Q: What does HSE03 give for tetragonal AgMn₃N [P4̄m2]?
A: The net spin moment is 0.0 Bohr magnetons per atom.

Task: estimate the DFT-PBE result for rhombohedral PbSiGe₂ [R3m].
Answer: bulk modulus K 48 GPa

Task: estimate the DFT-r2SCAN result for trigonal ZnCdMgO₃ [P3m1] (+0.5% biaxial strain in the (0001) plane).
Answer: lowest Γ-point phonon frequency excluding acoustic modes (imaginary reported as negative) 30.85 cm^-1

Q: What does rVV10 give for orthorhombic Sn₅Ge₃O₈ [Imm2] (remark: doubtful)?
A: The hole effective mass (harmonic mean over directions) is 1.544 m₀.

Task: estimate the r2SCAN+rVV10 result for trigonal Hf₂SSe₃ [P3m1].
Answer: lowest Γ-point phonon frequency excluding acoustic modes (imaginary reported as negative) 21.06 cm^-1

Q: What does PBE+D3 give for tetragonal BaCs₂GeI₆ [P4/mmm] (at 1.5 GPa)?
A: The calculated smallest valence-to-conduction band gap at the same k-point is 1.125 eV.

Q: What does DFT-r2SCAN give for orthorhombic Na₂GeO₃ [Cmc2₁] (at 15 GPa)?
A: The CBM effective mass is 0.44 m₀.

Task: estimate the DFT-PBE result for AgAl5S8 [F-43m] (at 12 GPa).
Answer: hole effective mass (harmonic mean over directions) 0.910 m₀

Task: estimate the HSE06@PBE result for trigonal AlGaAs₂ [P3m1].
Answer: calculated band-gap energy 1.8 eV

Task: estimate the DFT-PBEsol result for ZrCuPb2 [P4/nmm] (+3.6% biaxial strain in the (001) plane, other dimensions held).
Answer: ⟨d_NN⟩ 2.919 Å, min. Zr–1NN distance 3.023 Å and longest center-to-vertex distance in the Zr coordination polyhedron 3.362 Å

Task: estimate the DFT-r2SCAN result for wurtzite BP.
Answer: calculated band-gap energy 1.2 eV
In experiments on BP (F-43m), the band gap is 2.0 eV (298 K).

Task: estimate the PET-OMat-S (machine-learned potential) result for Nb2TiMoO8 [Pmmm] (remark: doubtful: it relaxed to a cell whose proportions differ from the given one's by over 8%).
Answer: G_VRH 73.87 GPa and polycrystalline Young's modulus (Hill) 197.6 GPa